First-principles data

Within r2SCAN+rVV10, Br2 Cl4 K2 Pu1 (C2/m) is found to have an effective DOS Nv (T = 300 K) of 2e+20 cm^-3, a splitting between the top valence band and the next same-spin band of 0.23 eV and an absolute energy difference between the majority- and minority-spin VBMs of 0.70 eV.

Within r2SCAN+rVV10, Ba1 Np1 Rb2 S4 (P2/m) is found to have an effective DOS Nv (T = 300 K) of 3.8e+19 cm^-3, a splitting between the top valence band and the next same-spin band of 0.17 eV and an absolute energy difference between the majority- and minority-spin VBMs of 0.61 eV.